DFT results

Crystal & Symmetry & Theory & Result \\
\hline
U3O6S2 & Amm2 & r²SCAN+U & electron effective mass along the c axis 12 m0; electron effective mass along b 14 m0; me* along a 28 m0 \\
strontium gallium tantalate & C2/m, No. 12 & r²SCAN & electron effective mass along b 1.2 m0; electron effective mass along the c axis 1.4 m0; electron effective mass m* parallel to the reciprocal axis a* 3.4 m0 \\
GaMoO4F & P4/nmm, No. 129 & r²SCAN & effective mass of conduction electrons within the a–b plane 1.2 m0; electron effective mass along the c axis 7.8 m0 \\
SrCaGe2O6 & C2/c, No. 15 & r²SCAN & electron m* at 19° relative to the c axis 0.40 m0; electron effective mass along b 0.48 m0; electron effective mass at 19° from the normal to the bc plane 0.49 m0 \\
K3Tl2Br5 & C2/m & r²SCAN+rVV10 & electron effective mass along b 0.51 m0; electron effective mass me* at 10° from a 0.72 m0; effective mass of electrons at an angle of 10° to the normal of the ab plane 4.8 m0 \\
C3H14F5N & P-1, No. 2 & r²SCAN+rVV10 & electron mass 20° off the [11−1] direction 0.72 m0; electron mass 16° off the [1−10] direction 0.80 m0; electron mass 12° off the [011] direction 0.91 m0 \\
Y6NbO12 & R-3 & r²SCAN & effective mass of conduction electrons within the a–b plane 5.9 m0; electron effective mass along the c axis 8.5 m0 \\
HgInAlTe2Se2 & P1, No. 1 & r²SCAN+rVV10 & electron mass 9° off the [1−11] direction 0.13 m0; electron effective mass me* at 21° from a 0.15 m0; electron mass 24° off the [111] direction 0.22 m0 \\
C10H22MgN4O16P4 & P-1 & r²SCAN+rVV10 & electron mass 2° off the [10−1] direction 9.4 m0; electron mass 15° off the [101] direction 22 m0 \\
RhBO3 & R-3c, No. 167 & r²SCAN & effective mass of conduction electrons within the a–b plane 1.8 m0; electron effective mass along the c axis 2.2 m0 \\
Rb-K-Mg-Sn compound Rb3KMg2Sn2 & Pm, No. 6 & r²SCAN & electron effective mass along b 0.22 m0; electron mass 5° off the [10−1] direction 0.39 m0; electron mass 4° off the [101] direction 0.91 m0 \\
CsRbYb2P2 (cesium rubidium ytterbium phosphide) & P4mm, No. 99 & r²SCAN+rVV10 & effective mass of conduction electrons within the a–b plane 0.44 m0; electron effective mass along the c axis 0.72 m0 \\
bütschliite K2Ca(CO3)2 & - & r²SCAN & effective mass of conduction electrons within the a–b plane 0.74 m0; electron effective mass along the c axis 1.3 m0 \\
GeH3SBr3 & Pc, No. 7 & r²SCAN+rVV10 & electron effective mass me* at 4° from a 0.11 m0; effective mass of electrons at an angle of 4° to the normal of the ab plane 0.96 m0; electron effective mass along b 1.1 m0 \\
CaZnP14 (calcium zinc phosphide) & Pnma, No. 62 & r²SCAN & electron effective mass along b 0.58 m0; electron effective mass along the c axis 0.84 m0; me* along a 3.3 m0 \\
CaZnAsF & P4/nmm, No. 129 & r²SCAN & effective mass of conduction electrons within the a–b plane 0.19 m0; electron effective mass along the c axis 1.7 m0 \\
Bi2CuO4 & I4cm & r²SCAN & effective mass of conduction electrons within the a–b plane 3.1 m0; electron effective mass along the c axis 6.5 m0 \\
MgGa2Br2Cl6 & P-3, No. 147 & r²SCAN+rVV10 & effective mass of conduction electrons within the a–b plane 0.63 m0; electron effective mass along the c axis 0.94 m0 \\
Ca3AlSb3 (calcium aluminum antimonide) & Cmce, No. 64 & r²SCAN+rVV10 & electron effective mass along b 0.39 m0; electron effective mass along the c axis 0.45 m0; me* along a 0.66 m0 \\
Rb2HfBr2Cl4 & I4/mmm, No. 139 & r²SCAN+rVV10 & effective mass of conduction electrons within the a–b plane 2.4 m0; electron effective mass along the c axis 1.1 m0 \\
Ba2Mg(OH)6 & P2_1/c, No. 14 & r²SCAN & effective mass of electrons at an angle of 6° to the normal of the ab plane 0.48 m0; electron effective mass perpendicular to that direction 0.44 m0 \\
Na2TlGaSe4 (sodium thallium gallium selenide) & I-42m, No. 121 & r²SCAN+rVV10 & effective mass of conduction electrons within the a–b plane 1.2 m0; electron effective mass along the c axis 0.29 m0 \\
PuSe2Br2 & P-1, No. 2 & r²SCAN+rVV10 & me* along a 23 m0 \\
silver cyanide & R3m, No. 160 & r²SCAN+rVV10 & effective mass of conduction electrons within the a–b plane 1.0 m0; electron effective mass along the c axis 0.37 m0 \\
Na3RuCl7 (sodium ruthenium chloride) & Cm, No. 8 & r²SCAN+rVV10 & me* along a 3.1 m0; electron effective mass along b 5.7 m0 \\
NaAlF5 (sodium aluminum fluoride) & C2/c, No. 15 & r²SCAN & electron effective mass me* at 11° from a 5.5 m0; electron effective mass along b 11 m0; effective mass of electrons at an angle of 11° to the normal of the ab plane 27 m0 \\
FrMo(SO4)2 & P-3, No. 147 & r²SCAN+U & effective mass of conduction electrons within the a–b plane 5.3 m0 \\
Ac3WO7 (actinium tungsten oxide) & Cmcm, No. 63 & r²SCAN+U & electron effective mass along the c axis 0.78 m0; electron effective mass along b 1.5 m0; me* along a 2.6 m0 \\
GdIBr & Pm & r²SCAN+rVV10 & electron effective mass along b 0.43 m0; conduction-band effective mass along the [10−1] axis 4.8 m0 \\
GdCuS2 (gadolinium copper sulfide) & P2_1/c, No. 14 & r²SCAN & electron effective mass along b 0.57 m0; effective mass of electrons at an angle of 20° to the normal of the ab plane 0.58 m0; electron effective mass me* at 20° from a 1.8 m0 \\
Tl2CrF5 (thallium chromium fluoride) & P4/mmm, No. 123 & r²SCAN+U & effective mass of conduction electrons within the a–b plane 5.1 m0; electron effective mass along the c axis 0.57 m0 \\
aluminum thiophosphate & I-4, No. 82 & r²SCAN & effective mass of conduction electrons within the a–b plane 1.2 m0; electron effective mass along the c axis 0.57 m0 \\